## WPd5Cu4 (P4/mmm), (101) surface, 11.0 Å film
WC results
remark: doubtful: it includes the strain energy of another functional's geometry
surface energy γ: 2.26 J/m^2

## zinc-blende gallium mononitride (F4̄3m, #216)
HSE06 results
calculated largest energy gap near the Fermi level: 3.000 eV
calculated electronic gap between occupied and empty levels: 3.000 eV
lab value: band gap = 3.3 eV (zincblende, direct)

## ZrSc2Pt3Zn3 (Amm2)
HSE06 results
E_f: -0.98 eV per atom

## LiSnAs (R3̄m, #166), (101̄1) slab, 14.4 Å film
r2SCAN results
ionization potential: 3.79 eV

## ScZrRuCo (F4̄3m, #216), (110) slab, 11.2 Å film
r2SCAN results
surface energy γ: 2.13 J/m^2

## Ba₄Ta₂O₉ (P6₃/m, #176), point defect Ag_Ta, 1 in 4
PBEsol results
ΔE_sub: 12.01 eV

## ZrMoN2 (P31m), neutral Mo vacancy (6-fold site), 36-atom cell, from the pure elements
HSE06 results
remark: doubtful: it includes the strain energy of another functional's geometry
E_f: 4.45 eV

## LiSrCuF₆ (P312, #149), point defect Heᵢ[0], 27-atom cell
TM results
total spin moment per cell: 6 Bohr magnetons
maximum site-projected spin moment: 1.148 Bohr magnetons

## Mg₂LaAu₄Zn (R3̄m, #166), (101̄0) slab, 6.5 Å film
r2SCAN+D3(BJ) results
surface energy γ: 1.29 J/m^2

## CsNiBr₃ (caesium nickel bromide) (P6₃/mmc, #194), (112̄0) slab, 11.1 Å film
r2SCAN results
ionization potential: 5.80 eV

## Ba₂Sn₃O₈ (C2/m, #12), (110) slab, 11.4 Å film
HSE06 results
electron affinity χ: 2.29 eV

## VMo₂ (I4/mmm, #139), (001) slab, 18.4 Å film
LDA results
work function Φ: 4.40 eV

## InSiTe₃, point defect Al_Si in a sheet, 1 in 6
HSE06 results
work function Φ: 5.63 eV

## LaGa₂Ge₂ (P3̄m1, #164), (112̄0) slab, 6.6 Å film
HSE06 results
remark: doubtful: it includes the strain energy of another functional's geometry
surface energy γ: 0.76 J/m^2

## NaCN₄H₃O (Pmma, #51), point defect P_C, 1 in 4
LDA results
remark: doubtful: it includes the strain energy of another functional's geometry
ΔE_sub: 1.81 eV

## Al₅InAs₆ (P31m, #157)
PBEsol results
polycrystalline P-wave velocity: 5.348 km/s
isotropic aggregate VS: 2.959 km/s
θD from elastic constants: 342.1 K

## ordered CdSe₀.₇₅Te₀.₂₅ (Pm, #6), point defect As_Se (site 3 of 3), 1 in 12
HSE06 results
remark: doubtful: it includes the strain energy of another functional's geometry
ΔE_sub: 2.46 eV

## MgBiO₃ (R3̄, #148), (112̄0) slab, 8.4 Å film
r2SCAN+D3(BJ)-ATM results
ionization potential: 6.19 eV

## Lu₃Sc₃Se₄S₄ (P1̄, #2)
r2SCAN results
mean Lu–neighbor distance (6 nearest neighbors): 2.707 angstrom

## Cs₂PtCl₂Br₂ (Pmm2, #25), point defect Pt_Br[0], 28-atom cell
r2SCAN results
total spin moment per cell: 1 Bohr magnetons
maximum site-projected spin moment: 0.615 Bohr magnetons

## TaNb₇N₅ (Amm2, #38), point defect V_Nb[0] (site 1 of 4), 26-atom cell
BEEF-vdW results
density of states N(E) averaged over approximately EF ± 0.4 eV: 0.529 states/eV per atom

## Hf₃Mo₂Pd (Cmmm, #65), (010) slab, 13.7 Å film
TM results
density of states N(E) averaged over approximately EF ± 0.2 eV: 1.003 states/eV per atom

## MgLa2Zn4Si3 (C222), Al substituting for Zn (site 1 of 3), 1 in 12
r2SCAN+SOC results
density of states N(E) averaged over approximately EF ± 0.4 eV: 0.343 states/eV per atom

## RbAgAu₂Se₂ (C2/m, #12)
PBEsol results
polycrystalline P-wave velocity: 1.860 km/s
isotropic aggregate VS: 1.036 km/s
θD from elastic constants: 112.3 K